Within DFT-HSE06, interstitial H near the interface of Al2O3 on Al0.25Ga0.75N(0001) (0.9 Å into the Al0.25Ga0.75N from interface 2, the N face, (000-1), of Al0.25Ga0.75N against Al2O3, bonded to 1 N at charge +1, bonded to 2 Al at charge -1) (remark: one site in one model; the H stays a proton, with its electrons on the stack's own atoms) is found to have a net spin magnetic moment in charge state 0 of 1 μ_B, a nearest-neighbour distance of the H atom (H–N), q = 0 of 1.038 angstrom, an IAO partial charge on H (charge state 0) of 0.21 e and a largest atomic Hirshfeld spin population, on Ga, charge state 0 of 0.32 μ_B. Si$_{3}$H$_{8}$ on Si-terminated Mo$_{3}$Si(110) with a preadsorbed PF$_{3}$ density of 3.7 × 10¹⁴ cm⁻² (surface cell area 1.35 nm²) was studied in r²SCAN+rVV10//rev-vdW-DF2 (remark: the same calculation in rev-vdW-DF2 missed its lab check on clean surfaces; the layer rearranges into a higher form than its reference, and a lower one may exist), where its E$_{ad}$ (negative = bound) equals -1.57 eV. a single Mn adatom on bare MgO(100) was studied in transition-state theory on HSE06//r²SCAN+rVV10 with r²SCAN+rVV10's prefactor (remark: the same calculation in r2SCAN+rVV10 missed its lab check on barriers), where its Γ$_{hop}$ per path in the easiest direction at 25 °C equals 270 s⁻¹, its Γ$_{hop}$ per path in the easiest direction at 100 °C equals 27000 s⁻¹, its Γ$_{hop}$ per path in the easiest direction at 250 °C equals 5.2e+06 s⁻¹ and its Γ$_{hop}$ per path in the easiest direction at 400 °C equals 9.5e+07 s⁻¹. Within DFT-r2SCAN, an O atom (bonded to 1 Ga and 3 Zn; 2.78 Å from the defect) (the higher in shift of 2 such) at an O vacancy holding one H (charge -1; as H on metal; the missing O was bonded to 2 Ga and 1 Zn; nearest metals Ga at 1.6 Å, Zn at 2.0 Å, Ga at 2.9 Å, Zn at 3.0 Å and Zn at 3.3 Å) in amorphous gallium-zinc oxide (1:5 Ga:Zn) (remark: not checked against measurements; a learned potential made the glass; metals trap two of the electrons, and in HSE06 such forms are almost never as stable as charge +1; without the cell's charged background, about 0.2 eV higher per unit of positive charge; with the core hole its sign may differ) is found to have an O 1s binding energy shift without final-state effects, relative to the O average in the defect-free film of 0.63 eV and an initial-state O 1s core-level binding energy shift relative to the same atom in the defect-free structure of 0.03 eV. Within DFT-r2SCAN, an ordered substitutional alloy with Zr occupying 1/8 of the Ti sites in TiN [Fm-3m, #225] (neutral Ti7ZrN8 cell of symmetry Fm-3m, in tension along [100], other stresses relaxed) is found to have a [010] lateral strain at a longitudinal tensile strain of 1% of -0.2 %, a [010] lateral strain at a longitudinal tensile strain of 2.5% of -0.4 %, a [010] lateral strain at a longitudinal tensile strain of 5% of -0.8 %, a [010] lateral strain at a longitudinal tensile strain of 7.5% of -1.2 %, a [010] lateral strain at a longitudinal tensile strain of 10% of -1.5 % and a [010] lateral strain at a longitudinal tensile strain of 12.5% of -1.8 %. An In–Ga defect pair (In$_\text{Ge}$–Ga$_\text{Ge}$) in Ge (total magnetization (μB): 1 for q = -1, 0 for q = -2) was studied in DD-r²SCAN (remark: the pair isn't bound at some charges; from an extrapolated curve; such values missed their lab check), where its E$_{rel}$ (q = -1, from the q = -2 geometry) equals 0.12 eV and its mean number of phonons emitted (Huang–Rhys factor) on relaxing in charge state -1 from the charge -2 geometry equals 7.9. Within RPBE//rev-vdW-DF2, IrF$_{6}$* + B* → IrF$_{5}$* + BF* over Ir(111) at an B precoverage of 21.3 per nm² (surface cell area 1.03 nm²) (remark: the surface itself rearranges; the search may have missed a lower arrangement of the layer; the clean surface's value is doubtful; the barrier may be too low, as DFT didn't follow the whole path; only an estimate, as no saddle converged; it binds differently on the clean surface) is found to have a transition-state destabilisation relative to the clean surface, both energies referenced to the gas (positive = less stable) of -0.82 eV. Within r²SCAN+rVV10, an N atom (in C4H13N2OZr; bonded to 2 C and Zr; accepting an H bond from O; one of 2 alike) of the adsorbed product of the step O-Zr(NMe2)3* + H2O → O-Zr(NMe2)2(OH)* + HNMe2 (earlier: Zr(NMe2)4 binds at O-H and loses NMe2 as HNMe2) on hydroxylated (0001) surface of hexagonal La$_{2}$O$_{3}$ with 10.0 OH groups per nm² (coverage = 0.83/nm2) (remark: one of several forms of this termination; the surface is metastable, as it has a lower form; the product may have lower forms) is found to have a N–C bond length of 1.45 angstrom, a N–Zr bond length of 2.19 angstrom, a H···acceptor distance of the hydrogen bond accepted from O of 2.04 angstrom and a vertical distance above the highest heavy atom of the adsorbate-free surface of 1.8 angstrom. Within DFT-r2SCAN, a N–Ge defect pair (N$_\text{i}$–Ge$_\text{Si}$) in Si (total magnetization (μB): 0 for q = +1, 1 for q = 0) (remark: other motions may carry the capture; such barriers missed their lab check, and real ones can be far lower) is found to have an electron capture barrier from Marcus theory (initial charge state +1) of 0.32 eV. Within transition-state theory on PBEsol, Ag adatom at a close-packed V(110) step (remark: the same calculation in r2SCAN+rVV10 missed its lab check on barriers; the prefactor is assumed, and may be tenfold off) is found to have a k$_{ex}$,down per path (T = 25 °C) of 48 s⁻¹, a k$_{ex}$,down per path (T = 100 °C) of 5900 s⁻¹, a k$_{ex}$,down per path (T = 250 °C) of 1.4e+06 s⁻¹ and a k$_{ex}$,down per path (T = 400 °C) of 3e+07 s⁻¹. Within DFT-HSE06, a vacancy of N in BN [F-43m] (net spin 1 μB at charge +2 and 0 μB at charge +1) (remark: such values missed their lab check) is found to have a free-to-bound emission linewidth at 0 K (electron capture in charge state +2) of 0.70 eV. Within RPBE, in-plane diffusion of Cl in the Σ3 (112)/[1-10] symmetric tilt GB of BCC W (remark: the same calculation in r2SCAN missed its lab check; metastable, as the host can rebuild around the defect) is found to have a relative stability of the Cl interstitial/interstitialcy (energy above the lowest-energy Cl state there) of 2.01 eV. Within DD-r²SCAN, a vacancy–B defect pair (Vac$_\text{Be}$–B$_\text{Be}$) in wurtzite BeO [P6$_{3}$mc, #186] (most stable configuration of each charge state) (remark: its two charges lie on unlike sites or axes; not checked against measurements) is found to have an ε(+/0) − E$_{v}$ of 2.39 eV, a pressure dependence of the (+1/0) level above E$_{V}$, d(E$_{T}$ − E$_{V}$)/dP of -3 meV/GPa and a rate of change with pressure of E$_{C}$ − E$_{T}$ for the (+1/0) level of 54 meV/GPa. the aqueous cleavage of the Si-Si bond of Si(OH)2-Si on an edge of a ten-atom cage cut from silicon and capped with H, as on a (100) face (a cluster model of silicon) by acid hydrolysis with H3O⁺ (3 additional explicit water molecules, 1 M etchant, direct pathway without adduct formation) was studied in LC-ωPBE-D3(BJ)/SMD//B3LYP-D4 (remark: this method missed its lab check; probably too high, as the hydronium must stay beside the bond), where its Δ‡G at 25 °C (greatest increase from the reactants or any preceding local minimum) equals 135.7 kJ mol⁻¹ and its log10 of the reaction rate per bond in 1/s from the Eyring equation at 25 °C with 1 M etchant equals -11.0. The band of the O-H stretch of hydrogen-bonded OH bonded to Si (one mode per cell) at the reacting site after the step O-HfCl3* + H2S → O-HfCl2(SH)* + HCl (earlier: HfCl4 binds at O-H and loses Cl as HCl) on low-cristobalite SiO$_{2}$(101) (single-silanol coverage: 4.9 nm⁻²) (cell area 1.6 nm²) was studied in r²SCAN+rVV10 (remark: the product may have lower forms), where its average length of the bonds undergoing the stretching vibration equals 0.980 angstrom, its k$_{∥}$ (Cartesian, interatomic, along the bond) equals 40.0 eV/Å² and its hydrogen-bonded H···S separation equals 2.23 angstrom. Within r²SCAN+rVV10, P42/nmc tetragonal Hf$_{0.5}$Zr$_{0.5}$O$_{2}$ containing 3.12% germanium and 3.12% titanium on the metal sites (zero stress, one Hf$_{15}$Zr$_{15}$GeTiO$_{64}$ special quasirandom structure (SQS)) (remark: this method missed its lab check) is found to have an energy relative to the polar orthorhombic Pca2_1 phase of 19.1 meV per formula unit. Within r²SCAN+rVV10 on r²SCAN geometries, decohesion at a (0001) layer of yttrium atoms substituting for ruthenium in hexagonal Ru [P6$_{3}$/mmc, #194] (Y coverage 3.95 atoms nm⁻² or 1 per 4 primitive 1×1 cells, no net cell charge, cleavage through a 2.13 Å interlayer gap) (remark: not checked against measurements) is found to have a change in rigid work of separation per Y atom relative to the pure crystal of -1.47 eV, a rigid-block cohesive strength estimated at the separation of maximum traction in r2SCAN of 34.5 GPa and a relative shift of the maximum traction from the pure-crystal value, estimated at the opening of maximum traction in r2SCAN of -17.8 %. the H$_{3}$O⁺-promoted hydrolysis of the Si–N bond of the Si3N4 model cluster SiF$_{3}$-NHSiF$_{3}$ in water (3 additional explicit water molecules, 1 M etchant, associative mechanism) was studied in ωB97M-V/SMD//B3LYP-D4 (remark: this method missed its lab check; probably too high, as the hydronium must stay beside the bond; ωB97M-V's Si-N barriers are far below those from measured etch rates), where its gas-phase electronic contribution to the activation free energy at 25 °C equals 68.8 kJ mol⁻¹, its continuum solvation contribution to the Gibbs energy of activation at 25 °C equals -87.0 kJ mol⁻¹, its zero-point energy contribution to the Gibbs free energy of activation at 25 °C equals 7.1 kJ mol⁻¹, its thermal enthalpy term ΔH‡_therm of the Gibbs energy of activation at 25 °C equals -7.0 kJ mol⁻¹ and its −TΔ‡S (25 °C) equals 67.7 kJ mol⁻¹. Within ωB97M-V/C-PCM//B3LYP-D4, the aqueous Sn(OH)F$_{2}$-OSn(OH)$_{3}$ + HF$_{2}$⁻ reaction (Sn–O cleavage, SnO$_{2}$ cluster model) (3 added explicit waters, c(etchant) = 1 mol/L, via initial addition of the new group to the metal) (remark: this method missed its lab check; includes the metal's uptake of water; the metal may hold too few waters; forms with a further bridge, which can be much lower, were left out) is found to have a G(product complex) − G(separated reactants) at 25 °C of -199.1 kJ mol⁻¹. the aqueous oxidation of the Si-Si bond of SiH-Si at a corner of a ten-atom cage cut from silicon and capped with H, as on a (111) face (a cluster model of silicon) by H2SO5 (3 further explicit waters, etchant at 1 mol/L, its parts already together, one-step oxidation) was studied in B3LYP-D4/C-PCM (remark: this method missed its lab check), where its rise in G at 25 °C evaluated between the same two points as the ωB97M-V barrier equals 131.5 kJ mol⁻¹. Within DFT-r2SCAN, Be on Ga's site next to Be on Ga's site in wurtzite GaN [P63mc] (charge -1, Cs symmetry, local vibrational mode: the 9th highest of 9, in a phonon gap) is found to have a mode kinetic energy fraction on the defect Be with the shorter nearest-neighbor Be–N distance of 0.61, a modal KE fraction (N neighbour, 1.72 Å from defect Be) of 0.06, a modal KE fraction (N neighbour, 1.71 Å from defect Be) of 0.06, a modal KE fraction (N neighbour, 1.77 Å from defect Be) of 0.04, a fraction of the mode's kinetic energy on the defect Be atom that is farther from its nearest N of 0.04 and a modal KE fraction (N neighbour, 1.70 Å from defect Be) of 0.02. Within ωB97X-D3(BJ), the gas-phase reaction of Sc(N(CH$_{3}$)$_{2}$)3 with CH$_{3}$ to form Sc(CH$_{3}$NCH$_{2}$)(N(CH$_{3}$)$_{2}$)2 and CH$_{4}$ is found to have a Sc Hirshfeld charge (first product) of 0.60 e, a d(C–H) of the new bond in the second product of 1.10 angstrom, a Mayer bond order (MBO) of the newly formed C–H bond in the second product of 1.00 and a q(C) (Hirshfeld, second product) of -0.17 e. Within HSE06-D3(BJ)//r²SCAN+rVV10, the etch step *InCl + HCl(g) → *InCl-Cl + H (on 1 P), where Cl is shared with In (HCl splitting its H-Cl bond; once the site has reacted with 1 HCl) on clean InP(110) surface (1.47 nm² surface cell) (remark: not checked against measurements; a higher saddle may lie on the way; the saddle covers only a later part of the step) is found to have a barrier height measured from the initial state of the reaction path of 0.91 eV and a ΔE$_{TS}$ (relative to the separated reactants) of -0.65 eV. Within DFT-r2SCAN, diffusion of interstitial Cd in hexagonal TaN [P-62m, #189] is found to have a Bader charge on Cd at the saddle point of 0.01 e, a transition-state cadmium magnetic moment of 0 μ_B, a saddle-point relaxation volume of 24.0 Å3, a d$_{min}$(Cd-N) at the TS of 2.00 angstrom and a d$_{min}$(Cd-Ta) at the TS of 2.29 angstrom.